Simulation summary

Q: What does DFT (PBEsol) give for Co_Li (site 2 of 2) in RhScLi₂O₄ (space group P2/m) (site fraction 1/8)?
A: The net spin magnetic moment per cell is 2.009 μB and the max. atomic spin moment ms is 2.168 μB.

Task: estimate the BEEF-vdW result for P_O (site 2 of 2) in fergusonite NbLaO₄ (space group C2/c) (site fraction 1/16).
Answer: net spin magnetic moment per cell 1 μB and max. atomic spin moment ms 0.287 μB

Q: What does r2SCAN+rVV10 give for N_O (site 2 of 2) in ReO₂F₃ (space group P2₁/c) (site fraction 1/16)?
A: The net spin magnetic moment per cell is 1 μB and the max. atomic spin moment ms is 0.519 μB.

Q: What does MS1 give for Cd_Ni in O1-NiO₂ (5.56% Cd doping)?
A: The net spin magnetic moment per cell is 2.001 μB and the max. atomic spin moment ms is 0.262 μB.

Task: estimate the r2SCAN meta-GGA result for As_Mg (site 1 of 2) in V₂Mg₃O₈ (space group Cmce) (site fraction 1/6).
Answer: net spin magnetic moment per cell 1 μB and max. atomic spin moment ms 0.489 μB

Task: estimate the r2SCAN+rVV10 result for Ni_Ag⁰ in Al₄AgNi₂Co (space group P4/mmm) (simulation box of 32 atoms) (remark: doubtful).
Answer: net spin magnetic moment per cell 5.256 μB

Q: What does DFT (PBEsol) give for V_Y⁰ in AlFe₃Y₂ (space group R-3m) (simulation box of 24 atoms) (remark: doubtful)?
A: The net spin magnetic moment per cell is 17.45 μB.

Q: What does optPBE-vdW give for Sb_Cd (site 1 of 3) in ordered Mg₀.₄Cd₀.₆Te (space group Cm) (site fraction 1/9)?
A: The net spin magnetic moment per cell is 0.997 μB and the max. atomic spin moment ms is 0.270 μB.

Q: What does r2SCAN+D3(BJ) give for F_O (site 2 of 4) in VZrO₄ (space group C2/m) (6.25% F doping)?
A: The net spin magnetic moment per cell is 5 μB and the max. atomic spin moment ms is 1.580 μB.

Task: estimate the optPBE-vdW result for V_Mn⁰ in a sheet of MnMg₂I₆ (simulation box of 36 atoms).
Answer: net spin magnetic moment per cell 13 μB and max. atomic spin moment ms 4.117 μB

Q: What does DFT (PBEsol) give for a neutral Mg vacancy (site 1 of 2) in Mg2Cd2Zn3O7 (space group R3m) (42-atom cell) (remark: doubtful: the moment doesn't fit the electron count, so bands are partly filled on this k-mesh)?
A: The net spin magnetic moment per cell is 1.757 μB and the max. atomic spin moment ms is 0.298 μB.

Task: estimate the r2SCAN meta-GGA result for V_Sc⁰ (site 2 of 3) in AlSc₅N₆ (space group Cmmm) (simulation box of 24 atoms) (remark: doubtful: the moment doesn't fit the electron count, so bands are partly filled on this k-mesh).
Answer: net spin magnetic moment per cell 1.657 μB and max. atomic spin moment ms 0.322 μB